Simulation summary

We ran r2SCAN molecular dynamics on a lattice In atom given an initial recoil energy in GaInAs2 (CuAu-ordered ZB, knock-on atom with 4 As neighbours, 144-atom box at 0 K, near-[-1-1-1] recoil (≈3° off), 67° off the nearest bond, undeflected path passing 2.1 Å from the As atom 4.3 Å ahead, single 9.09 eV recoil run) (remark: may be off, as a trajectory didn't conserve energy well) and found that its recoil atom displacement after 8.04 fs is 0.31 angstrom, its recoil atom displacement after 10.99 fs is 0.42 angstrom, its recoil atom displacement after 16.99 fs is 0.65 angstrom, its recoil atom displacement after 23.17 fs is 0.87 angstrom, its recoil atom displacement after 32.79 fs is 1.21 angstrom and its recoil atom displacement after 49.94 fs is 1.76 angstrom.

We ran r2SCAN molecular dynamics on a lattice Al atom given an initial recoil energy in AlSb (space group F-43m) (E_PKA = 14.3 eV, single run, coordination 4 Sb, 144-atom box, 0 K, recoil angle ≈3° to [100] and 53° to a PKA-to-neighbor bond vector, impact parameter b = 2.0 Å for Sb 4.7 Å ahead) and found that its recoil atom displacement after 36.54 fs is 3.13 angstrom, its recoil atom displacement after 53.52 fs is 4.21 angstrom, its recoil atom displacement after 83.16 fs is 4.47 angstrom, its recoil atom displacement after 119.83 fs is 4.27 angstrom, its recoil atom displacement after 183.13 fs is 3.93 angstrom and its recoil atom displacement after 270.79 fs is 4.37 angstrom.

When a lattice O atom given an initial recoil energy in ZnGaInO4 (layered Ga/Zn-ordered phase, b < a < c, coordinated to 1 Ga + 3 In, 182 atoms, T = 0 K, direction about 3° from [010] at 43° to the closest bond, passing 0.2 Å from the O atom 3.3 Å along the path, one run at 15.7 eV recoil) is calculated with r2SCAN molecular dynamics (remark: may be off, as a trajectory didn't conserve energy well), the recoil atom displacement after 2.45 fs is 0.34 angstrom, the recoil atom displacement after 4.09 fs is 0.55 angstrom, the recoil atom displacement after 5.74 fs is 0.76 angstrom, the recoil atom displacement after 8.33 fs is 1.07 angstrom, the recoil atom displacement after 12.17 fs is 1.45 angstrom and the recoil atom displacement after 18.64 fs is 2.02 angstrom.

When a recoiling Ga atom in GaSb (space group F-43m) (bonded to 4 Sb, 144-atom cell at 0 K, kicked about 3° off [111], 3° from pointing at a bonded neighbour, on a line that passes 0.1 Å from the Sb atom 2.6 Å ahead, one trajectory after a recoil of 14.3 eV) is calculated with r2SCAN molecular dynamics (remark: the pseudopotentials are a few % off in the closest collision), the recoil atom displacement after 655.37 fs is 3.84 angstrom and the recoil atom displacement after 977.87 fs is 5.32 angstrom.

When a lattice Al atom given an initial recoil energy in AlN (space group P63mc) (wurtzite, coordinated by 4 N, 192-atom supercell at 0 K, recoil direction about 3° from [10-10] and 59° from the direction to a bonded neighbor, impact parameter 0.5 Å with the N atom 3.6 Å ahead, single trajectory at a recoil energy of 97.2 eV) is calculated with r2SCAN molecular dynamics, the recoil atom displacement after 3.42 fs is 0.89 angstrom, the recoil atom displacement after 4.72 fs is 1.22 angstrom, the recoil atom displacement after 7.4 fs is 1.88 angstrom, the recoil atom displacement after 10.73 fs is 2.61 angstrom, the recoil atom displacement after 16.26 fs is 3.34 angstrom and the recoil atom displacement after 24.11 fs is 4.16 angstrom.

We ran r2SCAN molecular dynamics on a lattice S atom given an initial recoil energy in MoS2 (2H phase, Mo coordination 3, 150 atoms, 0 K, r2SCAN+rVV10 a and c, recoil ~3° from the direction of one bond, toward the neighbour, 3° from the nearest bond, polar angle 47° from c, impact parameter 0.1 Å relative to the Mo atom 2.4 Å ahead, one trajectory, recoil energy 24.8 eV) and found that its recoil atom displacement after 444.8 fs is 5.50 angstrom and its recoil atom displacement after 661.67 fs is 5.37 angstrom.

When a lattice W atom given an initial recoil energy in WSe2 (2H polytype (6 Se neighbours), 150-atom box at 0 K on the r2SCAN+rVV10 lattice, knock-on velocity parallel to [-0.32 1 -0.68 -0.47], 16° from head-on at a bonded neighbour, clearing the Se atom 2.4 Å ahead by 0.7 Å, single 29.7 eV knock-on run) is calculated with r2SCAN molecular dynamics, the recoil atom displacement after 9.15 fs is 0.50 angstrom, the recoil atom displacement after 13.53 fs is 0.72 angstrom, the recoil atom displacement after 18.46 fs is 0.94 angstrom, the recoil atom displacement after 28.35 fs is 1.25 angstrom, the recoil atom displacement after 41.4 fs is 1.57 angstrom and the recoil atom displacement after 62.58 fs is 2.07 angstrom.

When a recoiling Ga atom in GaN (space group P63mc) (wurtzite structure, bonded to 4 N, 192-atom cell at 0 K, kicked along [0.91 -0.22 -0.69 -1], 48° from pointing at a bonded neighbour, on a line that passes 0.9 Å from the N atom 4.5 Å ahead, one trajectory after a recoil of 29.7 eV) is calculated with r2SCAN molecular dynamics, the recoil atom displacement after 652.6 fs is 4.03 angstrom.

We ran r2SCAN molecular dynamics on a lattice P atom given an initial recoil energy in InP (space group F-43m) (E_PKA = 14.3 eV, one run, T = 0 K, 144 atoms, CN = 4 (In), initial velocity along [-0.2 -1 -0.57], 29° off the PKA→bonded neighbor vector, impact parameter b = 1.2 Å to In 2.2 Å ahead) and found that its recoil atom displacement after 39.53 fs is 2.27 angstrom, its recoil atom displacement after 59.51 fs is 3.02 angstrom, its recoil atom displacement after 85.85 fs is 3.23 angstrom, its recoil atom displacement after 132.33 fs is 3.30 angstrom, its recoil atom displacement after 192.92 fs is 3.89 angstrom and its recoil atom displacement after 292.05 fs is 4.09 angstrom.

When a lattice F atom given an initial recoil energy in AlF3 (α-AlF3 lattice, atom bound to 2 Al, 176-atom simulation cell, 0 K, knock-on along [0.7 0.3 -1 0.95], 28° from the nearest bond direction, trajectory line passing 0.8 Å from the F atom 5.0 Å in front, single simulation with 42.8 eV given to the recoil) is calculated with r2SCAN molecular dynamics, the recoil atom displacement after 30.38 fs is 2.47 angstrom, the recoil atom displacement after 45.27 fs is 3.19 angstrom, the recoil atom displacement after 67.17 fs is 3.55 angstrom, the recoil atom displacement after 103.35 fs is 3.81 angstrom, the recoil atom displacement after 150.91 fs is 3.65 angstrom and the recoil atom displacement after 227.29 fs is 4.18 angstrom.